ClF3Pt2Te2 in No. 1
functional: rVV10
volumetric mass density: 7.408 g/cm3
mean nearest-neighbor separation: 2.186 Å
unit cell dimension a: 3.929 Å
unit-cell parameter b: 6.565 Å
c-axis length: 6.738 Å
nearest-neighbor distance averaged over Cl atoms: 2.458 Å

MgSeTe4Zn4 in No. 44
functional: MACE-MPA-0 (machine-learned potential)
G_Hill: 18.60 GPa
isotropic Young's modulus in the Voigt–Reuss–Hill (VRH) scheme: 49.02 GPa
Poisson's ratio (Hill): 0.318
aggregate compressional wave velocity V_P: 3.757 km s⁻¹
v_t (polycrystal): 1.943 km s⁻¹
Debye temperature from elastic wave velocities: 209.6 K

Cs5K3S2Se2 in No. 8, +2.4% uniaxial strain along [100]
functional: MS0
calculated VBM–CBM gap: 2.46 eV

BeCd2SSe2 in No. 156
functional: DFT (PBEsol)
calculated VBM–CBM gap: 0.96 eV

Mg2Hg2S3Se in R3m, on the lattice of Mg2Cd2S3Se
functional: PET-OMat-S (machine-learned potential)
remark: without LO-TO splitting
highest optical phonon frequency at Γ: 349 cm^-1

B2BiFeO6 in No. 148, on the lattice of YFeB2O6
functional: HISS
remark: without LO-TO splitting
highest optical phonon frequency at Γ: 1331 cm^-1

Al2BaS4 in No. 97
functional: revTPSS
formation energy: -1.55 eV atom⁻¹

Al6InN7 in No. 160, +1% uniaxial strain along [0001]
functional: DFT (PBEsol)
remark: doubtful
mean high-frequency relative permittivity: 5.151
zero-frequency electronic refractive index (directional average): 2.269

CaN2Si in No. 122
functional: AFQMC
cohesive energy: 5.473 eV atom⁻¹

NbS3Te3Zr2 in No. 8
functional: r²SCAN+rVV10+SOC
DOS within ~0.2 eV of E_F: 0.472 states/eV per atom

CIn2OV4 in No. 164
functional: DFT (PBEsol)
V/N: 13.2 Å³ per atom

Ag3In2GaO6 in C2/m
functional: HSE06 hybrid DFT
V/N: 13.8 Å³ per atom

InPtSc in No. 189
functional: r²SCAN+SOC
DOS within ~0.2 eV of E_F: 0.596 states/eV per atom

CsCl-type AlIr, +2.25% biaxial strain in the (110) plane, other dimensions held
functional: MACE-MPA-0 (machine-learned potential)
remark: without LO-TO splitting
highest optical phonon frequency at Γ: 232 cm^-1

NOSb in No. 9
functional: B1WC
calculated VBM–CBM gap: 2.56 eV

BaBi2O4S2 in No. 5
functional: DFT (PBEsol)
v_t (polycrystal): 1.951 km s⁻¹
Debye temperature from elastic wave velocities: 239.2 K